Computed values

Formula; System; Theory; Remark; Highest temperature of the ALD window (scanned from 50 to 400 °C) [°C]
AB-type thermal ALD process for Rh on Rh(211) (A = Rh(cod)Cp, B = O2); doses: 10 Pa for 2 s then 100 Pa for 10 s, with 5 s purges, cod: 1,5-cyclooctadiene; a mean-field microkinetic model on r²SCAN+rVV10//rev-vdW-DF2 (worse than guessing on published processes); "this model missed its lab check; depends on steps whose barriers are unknown; every site acts as a step edge in the model; the precursor already loosens a ligand as it lands; the model has no sink for the precursor's carbon, so any that stays limits growth; no sign that the precursor is stable; crowding rests on a rough rule; saturation is unsure, as dense layers rebuild the surface; the slab's lower magnetic state isn't used"; 400
Ru(EtBz)(CHD)/O2/H2 thermal ALD of Ru on Ru(10-15); doses: 10 Pa for 2 s then 100 Pa for 10 s then 100 Pa for 10 s, with 5 s purges, PhEt: ethylbenzene, chd: 1,3-cyclohexadiene; a mean-field microkinetic model on r²SCAN+rVV10//rev-vdW-DF2 (worse than guessing on published processes); "this model missed its lab check; every site acts as a step edge in the model; the precursor already loosens a ligand as it lands; the model has no sink for the precursor's carbon, so any that stays limits growth; no sign that the precursor is stable; the window has gaps; near this end, the cycles swing, perhaps falsely, and their mean is taken"; 200
thermal ALD of Ni on Ni(111) from Ni[CH3C(NCH3)2]2, then H2; doses: 10 Pa for 2 s then 100 Pa for 10 s, with 5 s purges, Me-amd: N,N'-dimethylacetamidinate; a mean-field microkinetic model on r²SCAN+rVV10//rev-vdW-DF2 (worse than guessing on published processes); "this model missed its lab check; the model has no sink for the precursor's carbon, so any that stays limits growth; no sign that the precursor is stable"; 400
thermal ALD of NiSi on Ni/Si-terminated NiSi(111) from NiCl2, then Si3H8; doses: 10 Pa for 2 s then 100 Pa for 10 s, with 5 s purges; a mean-field microkinetic model on RPBE//rev-vdW-DF2 (worse than guessing on published processes); "this model missed its lab check; growth may be false or begin too cold, as the functionals may put it too far downhill; growth from the precursor alone may be false; some by-products' volatility is assumed; a dose's limit may be the assumed depth at some temperatures"; 400
thermal ALD of Ir on Ir(211) using Ir(hfac)(CO)2 followed by HCOOH; doses: 10 Pa for 2 s then 100 Pa for 10 s, with 5 s purges, hfac: hexafluoroacetylacetonate; a mean-field microkinetic model on rev-vdW-DF2 (worse than guessing on published processes); "this model missed its lab check; every site acts as a step edge in the model; the precursor already loosens a ligand as it lands; the model has no sink for the precursor's carbon, so any that stays limits growth; no sign that the precursor is stable; the precursor may go on decomposing, so the real window may end far lower; the film may be impure"; 400
thermal ALD of Co on Co(0001) from CoCp(CO)2, then O2; doses: 10 Pa for 2 s then 100 Pa for 10 s, with 5 s purges; a mean-field microkinetic model on RPBE//rev-vdW-DF2 (worse than guessing on published processes); "this model missed its lab check; the growth of metal is probably false, as such processes give oxides; the model has no sink for the precursor's carbon, so any that stays limits growth; no sign that the precursor is stable"; 400